compound & symmetry & case & functional & remark & result & measured \\
\hline
non-crystalline Ga-Zn oxide of metal composition Ga:Zn = 2:1 & - & Ga atom (bonded to 5 O; to 4 O without the defect; 2.43 Å from the defect) at interstitial H (charge -1; as a hydroxyl; nearest metals Ga at 2.4 Å, Zn at 2.7 Å, Ga at 2.8 Å, Ga at 3.0 Å and Ga at 3.0 Å) & LAK on r²SCAN geometries & such values missed their lab check; a learned potential made the glass; metals trap two of the electrons & ⁷¹Ga quadrupolar coupling constant C_Q 15.4 MHz & - \\
HfO2 & Pca21 & Ce on Hf's site & DD-RSH-CAM & the carriers may be the host's own; a charge may not be stable; a further charge may be stable; not checked against measurements & lowest thermodynamically stable charge state -2 e & - \\
FeAl & Pm-3m & - & RPBE & - & cell parameter a 2.890 Å & a = 2.908 Å (CsCl type, powder diffraction) \\
phosphosilicate glass (PSG) with P:Si = 1:8 (Si32P4O74 model) & - & reaction P-O + CH3OH → P-OCH3 + H-O of one molecule with one P-O bond, attack at the P of one PO4 unit, 1.58 Å bond taken as typical, leaving O shared by 2 P with a bridging angle of 132° & r²SCAN+rVV10 & this method missed its lab check on reaction energies; the glass is a bond-switching model & product-state energy with the free molecule plus empty glass as the zero of energy (negative = more stable) -0.14 eV & - \\
ZrSiO4 & I41/amd & N on O's site, net spin 1 μB at charge +2 and 0 μB at charge +1, in a metastable form at charge +2 & HISS & one charge is never the lowest (negative U); the same atoms are lower as another defect; such values missed their lab check & spectral width of the emission at T = 0 K (e⁻ capture, initial q = +2) 0.69 eV & - \\
uncovered Pt(111) surface & - & etch step CF4(g) → CF3 (on 1 Pt) + F (on 1 Pt) (CF4 breaking its C-F bond), periodic surface cell, 1.07 nm² in area & transition-state theory on rev-vdW-DF2//r²SCAN+rVV10 & not checked against measurements; its electronic state is in doubt & log10 of the rate per empty site in s⁻¹ for gas-phase reactant at 1 Torr crossing the barrier at 25 °C -36.1; log10 of the rate per empty site in s⁻¹ for gas-phase reactant at 1 Torr crossing the barrier at 250 °C -18.7; log10 of the rate per empty site in s⁻¹ for gas-phase reactant at 1 Torr crossing the barrier at 600 °C -9.3; log10 of the surface reaction rate constant in s⁻¹ at 25 °C, from the adsorbed state -28.2; log10 of the surface reaction rate constant in s⁻¹ at 250 °C, from the adsorbed state -10.3 & - \\
wurtzite AlN & P63mc & Ti on Al's site next to Y on Al's site, charge -1, spin 1, about Cs symmetry, nucleus: Al with 4 N at 1.84 to 1.90 Å, 3.15 Å from the atom with the most spin, mean of 2 alike & r²SCAN on HSE06 geometries & - & quadrupole coupling constant C_Q(²⁷Al) -3.59 MHz; site spin magnetisation (Voronoi-cell integration) 0.009 electrons & - \\
the reaction Al(dmap)Cl2* → AlCl2* + dmap* on Al/Cu-terminated θ-CuAl2(101) & - & dmap: 1-dimethylamino-2-propoxide & RPBE//rev-vdW-DF2 & - & transition-state energy relative to the adsorbed reactant 1.31 eV; energy of the activated complex relative to the reactant in the gas phase 1.02 eV & - \\
Cu(110) with no preadsorbed species & - & gain peak (mostly the umbrella of CH3 bonded to N) in the infrared difference spectrum (after less before, reacting groups only, field normal to the surface, 20 cm-1 line width) of the step SiMe3(NMe2) → SiMe3* + NMe2*, computational cell 1.1 nm² in area & r²SCAN+rVV10 & not checked against measurements; the product may have lower forms & IR intensity gained per cell (single-line equivalent at equal height) 1.4 km/mol & - \\
bare (111)-oriented iridium surface & - & ordered monolayer of C6H6O (R-OH → RO* + ½ H2, R = phenyl), molecular coverage 4.49 nm⁻², 2 per periodic cell & r²SCAN+rVV10 on rev-vdW-DF2 geometries & not checked against measurements; a thicker slab probably binds a little more strongly & energy of reaction per attached molecule starting from the unfunctionalised substrate and the gas (negative if downhill) -0.42 eV & - \\
interstitial O at the metastable form of the coincidence interface of Al-terminated θ-CuAl2(001) with N-terminated WC-type TaN(0001) & - & one solute atom per 1.08 nm², matched at 3:15 surface cells, rotated by 15°, TaN strained by 0.1% and -3.7% & DFT-PBEsol & the same calculation in r2SCAN missed its lab check; an idealized interface, with no sites tried inside the TaN; the clean interface may be only metastable; a lower structure may exist; the fracture surfaces are metastable; the conductor would break within itself first & Rice-Wang ΔW_sep per solute, solute retained on the cleaved CuAl2 surface (< 0 embrittling) 0.17 eV & - \\
protolytic ligand substitution of HfCl4(g) with HN(CH3)2(g) that produces Hf(N(CH3)2)Cl3(g) and releases HCl(g) & - & - & CCSD(T)//ωB97X-D3(BJ) & the same calculation in ωB97M-V missed its lab check on activation energies; the saddle lies below the separated products; its basis overbinds saddles with such heavy atoms, so the barrier is probably too low & enthalpic barrier at 298 K from infinitely separated reactants along the singlet reaction path 50.5 kJ/mol & - \\
layer of atomic O on the Si-terminated tetragonal MoSi2(112) surface & - & 9.7 O/nm² & BEEF-vdW on rescaled rev-vdW-DF2 geometries & the same calculation in rev-vdW-DF2 missed its lab check on pure metals; the layer reconstructs the surface, and other reconstructions may be lower; metastable, as a structure with another adatom moved lies lower & ⟨E_ads⟩ per O, reference H2O(g) − H2(g), negative if exothermic -1.14 eV & - \\
hydroxylated α-Al2O3(0001) (15.3 bridging OH/nm²) & - & C atom (bonded to 2 H, O and C; C-O 1.41 Å, C-C 1.52 Å; one of 3 alike) of intact adsorbed Ti(OEt)4, adsorbed at an areal density of 0.73/nm² & PBEsol ΔSCF on r²SCAN+rVV10 geometries & its lab check passed, but had no case like this & C 1s binding energy (referenced to the vacuum level of the adsorbate-free surface, calibrated to one measured line) 291.04 eV & - \\
a-In–Ga–Zn–O with cation ratio In:Ga:Zn = 2:1:1 & - & H atom (of a hydroxyl; nearest O at 0.973 and 1.95 Å; its O has Zn at 2.02 Å (which has 4 O), In at 2.11 Å (6 O)) at interstitial H (charge -1; as a hydroxyl; nearest metals Zn at 2.6 Å, Ga at 2.7 Å, In at 2.7 Å, In at 2.7 Å and Zn at 3.1 Å) & LAK on r²SCAN geometries & such values missed their lab check, which had only other elements; a learned potential made the glass; it may ionize in a larger cell; metals trap two of the electrons, and in HSE06 such forms are almost never as stable as charge +1 & ²H quadrupole coupling C_Q (eQV_zz/h) 0.264 MHz; asymmetry parameter of the nuclear quadrupole interaction 0.05 & - \\
non-crystalline Ga-Zn oxide of metal composition Ga:Zn = 1:1 & - & O atom (bonded to 2 Ga and 1 Zn; 3.76 Å from the defect) at interstitial H (charge +1; as a hydroxyl; nearest metals Ga at 2.4 Å, Zn at 2.4 Å, Ga at 3.0 Å, Zn at 3.1 Å and Zn at 3.5 Å) & HSE06 on r²SCAN geometries & such values missed their lab check; a learned potential made the glass & C_Q (e²qQ/h) of ¹⁷O 4.05 MHz & - \\
Si-Si scission by HF(aq) (Si model cluster: SiH(SiH3)2-SiH3) & - & adduct-free direct pathway, 1 M etchant, 6 added explicit waters & ωB97M-V/SMD//B3LYP-D4 & this method missed its lab check & ΔG‡(25 °C, largest rise from reactants or any earlier minimum) 117.0 kJ/mol; log10 of the Eyring rate constant per bond (s⁻¹) at 25 °C and 1 M etchant -7.7; log k_2 (Eyring, per bond, k_2 in M⁻¹ s⁻¹, 25 °C, infinite dilution) -7.7 & - \\
substitutional Mg at the Ti site 0.2 Å below the Si/Ti-terminated Ti5Si3(0001) surface & - & - & rev-vdW-DF2 & this method missed its lab check on pure metals & E_sub (Mg replacing Ti, solid Mg and Ti as references) 0.22 eV; segregation energy ΔE_seg referenced to a like site 5.1 Å beneath the surface (negative values favour this site) -1.13 eV & - \\
low-cristobalite SiO2(101) carrying 4.9 single (Q³) SiOH groups per 100 Å² & - & reaction O-AlMeCl* + H2O → O-AlMe(OH)* + HCl (co-reactant's ligand exchange; following O-H* + AlMe2Cl → O-AlMeCl* + CH4; the grafted Al is bonded to one O and one OH of the surface), simulation box cross-sectional area: 1.63 nm2 & transition-state theory on r²SCAN+rVV10 & this method missed its lab check on barriers; a higher saddle may lie on the way & log10 reaction rate (s⁻¹ per free site, from the gas, 1 Torr, 300 °C) 0.0; log10 reaction rate (s⁻¹ per free site, from the gas, 1 Torr, 400 °C) 0.3; base-10 logarithm of the forward reaction rate constant (s⁻¹) from the adsorbed complex at 100 °C -4.6; base-10 logarithm of the forward reaction rate constant (s⁻¹) from the adsorbed complex at 200 °C -0.9; base-10 logarithm of the forward reaction rate constant (s⁻¹) from the adsorbed complex at 300 °C 1.4; base-10 logarithm of the forward reaction rate constant (s⁻¹) from the adsorbed complex at 400 °C 3.0 & - \\
gallium nitride (GaN) & - & nitrogen on the gallium site, charge state +3, Cs symmetry & RPBE at r²SCAN's lattice & - & length of the defect's shortest N-N bond 1.340 Å & - \\
Ge–Si bond cleavage in Ge(SiH3)(OH)2-SiH3 (a cluster model of SiGe) by OH⁻ in aqueous solution & - & associative path, 1 extra explicit water, 1 M etchant & PBE0-D3(BJ)/SMD//B3LYP-D4 & this method missed its lab check; with so few waters the barrier may be far off; ωB97M-V's barriers for Ge and SiGe are far above those from measured etch rates & ΔG‡(25 °C, largest rise from reactants or any earlier minimum) 65.0 kJ/mol; log10 of the Eyring rate constant per bond (s⁻¹) at 25 °C and 1 M etchant 1.4 & - \\
the aqueous cleavage of the Si-Si bond of SiHF2-SiH3 (a cluster model of silicon) by OH⁻ with N(CH3)4⁺ & - & 3 further explicit waters, etchant at 1 mol/L, its parts already together, associative path & PBE0-D3(BJ)/SMD//B3LYP-D4 & this method missed its lab check; the change with temperature is unreliable & log₁₀(k_TST/s⁻¹) per bond (80 °C, [preassociated etchant] = 1 M) 5.2 & - \\
aluminum arsenide (AlAs) & - & calcium diffusing interstitially, path: the lowest for long-range travel, charge +2 & DFT-HSE06 & not checked against measurements & E_m 1.51 eV; volume of migration, defined as +∂E_m/∂p 6.9 Å3; ∂E_m/∂ε_biax in the (001) plane, tensile strain positive -34 meV/%; minimum strain derivative of the migration barrier over orientations, uniaxial stress along [110] (tensile strain positive) -64 meV/%; max. dE_m/dε over orientations (uniaxial stress ∥ [110], tensile ε > 0) 30 meV/% & - \\
non-crystalline Ga-Zn oxide of metal composition Ga:Zn = 1:2 & - & O atom (bonded to 1 Ga and 2 Zn at 1.85 to 1.94 Å), quenched, defect-free, sample ID 5 & HSE06 on r²SCAN geometries & such values missed their lab check; a learned potential made the glass & C_Q (e²qQ/h) of ¹⁷O 4.24 MHz & - \\